Calculated properties

formula, theory, remark, shortest adsorbate-to-substrate Br–Mo bond distance [angstrom], longest Br-Si bond length in the adsorbate [angstrom], adsorbate Si–H bond length [angstrom]
SiHBr3/Mo(110) adsorption system, rev-vdW-DF2, "some starts fell apart, so it may be short-lived", 2.76, 2.30, 1.50